First-principles data

PBEsol predicts that Zn substituting for Al (site 2 of 2) in ScAl2GaO6 (space group R3) (1 in 8) has a net spin moment of the cell of 0.999 μB and a largest spin moment on one atom of 0.086 μB.
r²SCAN predicts that a neutral In monovacancy (site 1 of 2) in In2Ga6N7As (space group P3m1) (supercell of 48 atoms) (remark: doubtful: the moment doesn't fit the electron count, so bands are partly filled on this k-mesh) has a net spin moment of the cell of 1.957 μB and a largest spin moment on one atom of 0.468 μB.
PBEsol predicts that P-site S in SrScP (space group P4/nmm) (1 out of 8) has a substitution energy of -0.70 eV.
HISS gives the (11-20) surface of Sr2AsCl (space group R-3m) (11.1 Å film) an ionization energy of 3.85 eV.